Computed values

| Compound | Space group | System | expt. | Functional | Remark | Formation energy [eV per atom] |
|---|---|---|---|---|---|---|
| Mg4Cd4S4Te3Se | I4/mmm | - | - | PBEsol | - | -0.72 |
| Mo₂Ru₃Ni | P6̄m2, no. 187 | - | - | MACE-MPA-0 (machine-learned potential) | - | 0.08 |
| Ti2Ni | Fd-3m | - | formation enthalpy = -80.4 kJ/mol, or -0.27776 eV/atom (298 K) | LDA | doubtful: it includes the strain energy of another functional's geometry | -0.27 |
| ScNbPt2Sn2 | Pmn21 | - | - | PET-OMat-S+D3(BJ) (machine-learned potential) | - | -0.80 |
| YSc₂Hf₃C₅N | P1, no. 1 | - | - | r²SCAN | - | -1.01 |
| Sn₅SiGe₄ | Cm, no. 8 | - | - | mBEEF | doubtful: it includes the strain energy of another functional's geometry | 0.10 |
| TaWS₂Se₂ | R3m, no. 160 | - | - | HSE06+D3(BJ) | - | -0.94 |
| W₂S₂TeSe | Imm2, no. 44 | - | - | r2SCAN+D3(BJ) | - | -0.62 |
| ZrTiV₄Ge₄ | P4/m, no. 83 | - | - | PET-OMat-S (machine-learned potential) | - | -0.37 |
| Lu₂SbPO₈ | P4̄2m, no. 111 | - | - | PBEsol | - | -2.65 |
| Pd₈Bi₃P | Cm, no. 8 | - | - | AM05 | doubtful: it includes the strain energy of another functional's geometry | -0.27 |
| Pt2Ag3 | I4/mmm | - | - | PBEsol | - | 0.03 |
| SrMg₂In₆ | Immm, no. 71 | - | - | r²SCAN | - | -0.24 |
| lanthanum orthovanadate | I4₁/a, no. 88 | - | - | WC | doubtful: it includes the strain energy of another functional's geometry | -3.14 |
| CuClI | P-1 | - | - | PET-MAD-S 1.6 (machine-learned potential) | - | -0.52 |
| NiCuAl | Cmcm | - | - | LDA | doubtful: it includes the strain energy of another functional's geometry | -0.43 |
| HfGeO4 | I41/amd | - | - | HSE06 | - | -2.67 |
| Pd₄Cu₅ | Immm, no. 71 | - | - | r2SCAN+SOC | doubtful: it includes the strain energy of another functional's geometry | -0.09 |
| HfTa2SiGe | Pmc21 | - | - | r²SCAN | - | -0.58 |
| Ti₄Bi₃Sb | R3, no. 146 | - | - | MS-PBEl | doubtful: it includes the strain energy of another functional's geometry | -0.30 |
| ZrSe2 | C2/m | - | - | HSE06 | - | -1.38 |
| disilicon carbide | P2/m, no. 10 | - | - | SCAN+rVV10 | doubtful: it includes the strain energy of another functional's geometry | 0.16 |
| TiPtSe₄ | C2/m, no. 12 | 2D slab, 1 monolayer | - | rVV10 | - | -0.57 |
| AlOCl | Pca21 | - | AlOCl (orthorhombic): formation enthalpy = -793.3 kJ/mol (298 K) | r2SCAN+D3(BJ) | - | -2.64 |